1. monoclinic In2MoO4(TeO3)2 [P21/c, no. 14], tellurium antisite on the molybdenum site (TeMo): DFT-HSE06 charge-state transition level (2−/3−) referenced to the VBM 2.95 eV, charge-state transition level (2−/3−) under the CBM 0.97 eV
2. orthorhombic CuAlSeS [I212121, no. 24], vacancy on the selenium sublattice (VSe), in the growth that favours it most: r²SCAN with HSE06 band edges E_form (EF at midgap) 2.32 eV
3. tetragonal Mg3HfRh4 [P4/mmm, no. 123], (101) slab, outermost layer 2 Rh, subsurface MgHf: DFT-r2SCAN work function 4.2 eV
4. hexagonal Ca2CuZn2P3 [P63/mmc, no. 194], vacancy on the zinc sublattice (VZn), in the growth that favours it most: r²SCAN with HSE06 band edges (remark: further charges may be stable) ΔEf(q = -2) with the Fermi energy at the VBM 0.90 eV
5. monoclinic SiAs, tellurium-on-arsenic substitution (TeAs), site 4i at 0.04 0 0.32, in the growth that favours it most: r²SCAN+rVV10 with HSE06 band edges E_form (EF at midgap) 0.81 eV
6. monoclinic Sr2BiScO6 [P21/c, no. 14], fluorine-on-oxygen substitution (FO), site 4e at 0.18 0.02 0.25, in the growth that favours it most: r²SCAN with HSE06 band edges (remark: further charges may be stable) ΔEf(q = +1) with the Fermi energy at the VBM -1.46 eV
7. cubic Tm3Ni6Al2 [Im-3m, no. 229], (211) slab, outermost layer Tm, subsurface Ni (out of 3 Ni), Ni6Al (out of Ni6Al2) and 2 Tm: DFT-r2SCAN work function 3.5 eV
8. SrCa6Ir [C2/c], neutral Sr vacancy, Sr-rich: DFT-r2SCAN defect formation energy (no ionic relaxation) 0.91 eV
9. hexagonal La5Pb3 [P63/mcm, no. 193], (10-10) slab, outermost layer Pb, subsurface La: DFT-r2SCAN outward relaxation of surface Pb atoms relative to the slab center -0.08 Å
10. rhombohedral B4C [R-3m], N on C's site, site 6c at 0 0 0.11, in the growth that favours it most: r²SCAN with HSE06 band edges ΔEf(q = +1) with the Fermi energy at the VBM 1.46 eV, ΔEf(q = 0) with the Fermi energy at the VBM 3.01 eV, ΔEf(q = -1) with the Fermi energy at the VBM 5.63 eV
11. trigonal La2GeBrCl [P3m1, no. 156]: DFT-HSE06 calculated electronic band gap of a single layer 0.78 eV
12. orthorhombic Tb2Rh3Sn5 [Cmc21, no. 36], (010) slab, outermost layer half a plane of Tb, subsurface Sn: DFT-r2SCAN work function 3.2 eV
13. Cu2In2Se3S [C2], F on Se's site, site 2a at 0 0.77 0, in the growth that favours it most: r²SCAN with HSE06 band edges E_form (EF at midgap) 0.94 eV
14. tetragonal Sc5NiZn4 [P4/mmm, no. 123], (105) slab, outermost layer Sc5NiZn4, subsurface Sc5NiZn4: DFT-r2SCAN work function 3.8 eV
15. orthorhombic NbCoSi [Pnma, no. 62], (100) slab, outermost layer Nb, subsurface Nb and, on the other side, outermost layer Co, subsurface Si: DFT-r2SCAN mean E_surf 3.15 J/m^2, average tensile surface stress (τ11 + τ22)/2 2.8 N/m
16. rhombohedral TlDyTe2 [R-3m, no. 166], (01-12) slab, outermost layer Te, subsurface TlDy, from the bulk band edges: DFT-HSE06 (remark: 4f levels left out) ionization energy 4.9 eV